{"compound": "BaIrIn4", "space_group": "Pmma", "method": "DFT (r2SCAN)", "electronic density of states near the Fermi level (within about 0.4 eV) [states/eV per atom]": 0.352}
{"compound": "TaV₂W₂Si₁₀", "space_group": "I4/mmm", "system": "Ge_Si (next to 5 Si, 4 V and 1 W), 10% Ge", "method": "optB88-vdW", "electronic density of states near the Fermi level (within about 0.4 eV) [states/eV per atom]": 0.288}
{"compound": "hexagonal Cu₃P", "system": "Sb_P, 1 in 6", "method": "DFT-PBEsol", "electronic density of states near the Fermi level (within about 0.4 eV) [states/eV per atom]": 0.187}
{"compound": "RuRhPt₆", "space_group": "P4/mmm", "system": "neutral Va_Ru, 32-atom cell", "method": "hybrid DFT (HSE06)", "electronic density of states near the Fermi level (within about 0.4 eV) [states/eV per atom]": 1.083}
{"compound": "rock salt ScN", "space_group": "Fm3̄m", "system": "Y_Sc, 1 in 27", "method": "DFT-PBEsol", "electronic density of states near the Fermi level (within about 0.4 eV) [states/eV per atom]": 0.037}
{"compound": "USb₂", "space_group": "P4/nmm", "system": "neutral Sbᵢ, 24-atom cell", "method": "DFT (r2SCAN)", "electronic density of states near the Fermi level (within about 0.4 eV) [states/eV per atom]": 0.811, "degree of spin polarisation around E_F [%]": -1.75, "total magnetic moment per cell [μB]": 0.411, "highest spin magnetic moment among all atomic sites [μB]": 2.232}
{"compound": "TiV₂MoN₄", "space_group": "P3m1", "system": "Ta_Mo, 1 in 4", "method": "hybrid DFT (HSE06)", "electronic density of states near the Fermi level (within about 0.4 eV) [states/eV per atom]": 0.261}
{"compound": "MgZr2Rh", "space_group": "P4mm", "system": "neutral Zr vacancy (4-fold site), 32-atom cell", "method": "DFT (r2SCAN)", "electronic density of states near the Fermi level (within about 0.4 eV) [states/eV per atom]": 0.716}
{"compound": "Pd₉Ag₂Sn", "space_group": "P4/mmm", "system": "Cd_Sn, 1 in 4", "method": "BEEF-vdW", "electronic density of states near the Fermi level (within about 0.4 eV) [states/eV per atom]": 0.931}
{"compound": "La₃HfBi₅", "space_group": "P6₃/mcm", "system": "Y_La, 1 in 12", "method": "HISS", "electronic density of states near the Fermi level (within about 0.4 eV) [states/eV per atom]": 0.240}
{"compound": "Ba₃Au₄", "space_group": "R3̄", "system": "neutral Va_Au (site 3 of 3), 28-atom cell", "method": "HISS", "electronic density of states near the Fermi level (within about 0.4 eV) [states/eV per atom]": 0.503}
{"compound": "Ta₇Mo", "space_group": "Pmmm", "system": "W_Ta (site 4 of 5), 1 in 28", "method": "DFT (r2SCAN)", "electronic density of states near the Fermi level (within about 0.4 eV) [states/eV per atom]": 1.079}
{"compound": "La4Te3S", "space_group": "R-3m", "system": "neutral S vacancy, 32-atom cell", "method": "HISS", "electronic density of states near the Fermi level (within about 0.4 eV) [states/eV per atom]": 0.506}
{"compound": "GeSi₅C₅Sn", "space_group": "Pm", "method": "DFT (r2SCAN)", "electronic density of states near the Fermi level (within about 0.4 eV) [states/eV per atom]": 0.072}
{"compound": "Mg₈Au₃Bi₂", "space_group": "Cmmm", "method": "WC", "electronic density of states near the Fermi level (within about 0.4 eV) [states/eV per atom]": 0.266}
{"compound": "CaCu₃Se₃", "space_group": "R3̄", "method": "DFT (LDA)", "electronic density of states near the Fermi level (within about 0.4 eV) [states/eV per atom]": 0.607}
{"compound": "Ag₁₀AlCd", "space_group": "C2/m", "method": "WC", "electronic density of states near the Fermi level (within about 0.4 eV) [states/eV per atom]": 0.277}
{"compound": "Ta₂TiSi₃C₆", "space_group": "P3m1", "system": "neutral Va_Si (site 1 of 3), 36-atom cell", "method": "SG4", "electronic density of states near the Fermi level (within about 0.4 eV) [states/eV per atom]": 0.373}
{"compound": "Fe₂NiGa", "space_group": "P4/mmm", "system": "neutral Ga_Fe, 32-atom cell", "method": "GAM", "electronic density of states near the Fermi level (within about 0.4 eV) [states/eV per atom]": 0.717, "degree of spin polarisation around E_F [%]": -51.37, "total magnetic moment per cell [μB]": 39.07, "highest spin magnetic moment among all atomic sites [μB]": 2.629}
{"compound": "CaYIr2Ga", "space_group": "C2", "method": "optPBE-vdW", "electronic density of states near the Fermi level (within about 0.4 eV) [states/eV per atom]": 0.508}
{"compound": "Ca₃Mg₇In₄", "space_group": "P1̄", "method": "r2SCAN+D3(BJ)", "electronic density of states near the Fermi level (within about 0.4 eV) [states/eV per atom]": 0.429}
{"compound": "RhPt4Cu7", "space_group": "P-3m1", "system": "Au substituting for Cu (site 4 of 4), 3.57% Au", "method": "hybrid DFT (HSE06)", "electronic density of states near the Fermi level (within about 0.4 eV) [states/eV per atom]": 0.378}
{"compound": "LaAg6Al6", "space_group": "C2/m", "system": "neutral Ag vacancy (site 2 of 3), 26-atom cell", "method": "DFT-PBEsol", "electronic density of states near the Fermi level (within about 0.4 eV) [states/eV per atom]": 0.342}
{"compound": "Ga4N2AsSb", "space_group": "P-4m2", "system": "P substituting for Sb, 1 in 4", "method": "hybrid DFT (HSE06)", "remark": "doubtful", "electronic density of states near the Fermi level (within about 0.4 eV) [states/eV per atom]": 0.085}
{"compound": "Mg6Sn5Bi", "space_group": "C2/m", "method": "DFT (r2SCAN)", "electronic density of states near the Fermi level (within about 0.4 eV) [states/eV per atom]": 0.378}
{"compound": "PuRh₃", "space_group": "Pm3̄m", "method": "PBEsol+SOC", "electronic density of states near the Fermi level (within about 0.4 eV) [states/eV per atom]": 2.268}
{"compound": "HfWSi₂C₄", "space_group": "P3m1", "system": "Ga_Si (site 1 of 2), 1 in 8", "method": "hybrid DFT (HSE06)", "electronic density of states near the Fermi level (within about 0.4 eV) [states/eV per atom]": 0.256}
{"compound": "NpCo₂Si₂", "space_group": "I4/mmm", "method": "hybrid DFT (HSE06)", "remark": "not the ground state", "electronic density of states near the Fermi level (within about 0.4 eV) [states/eV per atom]": 0.342, "degree of spin polarisation around E_F [%]": 31.87, "highest spin magnetic moment among all atomic sites [μB]": 3.162}
{"compound": "infinite-layer SrCuO₂", "space_group": "P4/mmm", "method": "DFT (LDA)", "electronic density of states near the Fermi level (within about 0.4 eV) [states/eV per atom]": 0.229}
{"compound": "Ru₂Ga", "space_group": "P2₁/m", "method": "DFT (r2SCAN)", "electronic density of states near the Fermi level (within about 0.4 eV) [states/eV per atom]": 0.751}
{"compound": "Sn₃AsTe₂", "space_group": "C2/m", "method": "GAM", "electronic density of states near the Fermi level (within about 0.4 eV) [states/eV per atom]": 0.429}
{"compound": "ZrTi₂Nb₂N₅", "space_group": "I4mm", "system": "As_N (next to 5 Ti and 1 Zr), 1 in 25", "method": "DFT (r2SCAN)", "electronic density of states near the Fermi level (within about 0.4 eV) [states/eV per atom]": 0.338}